First-principles data

CaLaRh2N2 (calcium lanthanum rhodium nitride) in P-4m2 by r²SCAN => states at the Fermi level 0.34 per eV per atom
Fe7Sn8 intermetallic in P2/m by r²SCAN => states at the Fermi level 0.42 per eV per atom
Y2Rh3Ga5 intermetallic in Ibam by r²SCAN => states at the Fermi level 0.37 per eV per atom
La2RhPtIn4 intermetallic in Amm2 by r²SCAN => states at the Fermi level 0.55 per eV per atom
GdNi2Hg intermetallic in Pmma by r²SCAN => states at the Fermi level 0.66 per eV per atom
SrNi2Si (strontium nickel silicide) in Pmmn by r²SCAN => states at the Fermi level 0.33 per eV per atom
Ba2RhAuN (barium rhodium gold nitride) in P4/mmm by r2SCAN+rVV10 => states at the Fermi level 0.39 per eV per atom
Pd2Zn3Al intermetallic in C2/c by r²SCAN => states at the Fermi level 0.23 per eV per atom